Simulation summary

r²SCAN+rVV10 gives Cs3Zn2InBi3 (Pmmn) a formation enthalpy of -0.38 eV atom⁻¹.
r²SCAN+rVV10 gives Ba5PS3 (P2/m) a formation enthalpy of -1.96 eV atom⁻¹.
r2SCAN predicts that Zn3BeAlAsS4 (C2) has an elastic shear modulus of 42 GPa and a Young's modulus of elasticity of 106 GPa.
r2SCAN predicts that BaW6O12 (R-3) has a lowest optical phonon frequency ω_opt(Γ) of 68 1/cm and a highest zone-centre vibrational wavenumber excluding the longitudinal-optical (LO) shift of 766 1/cm.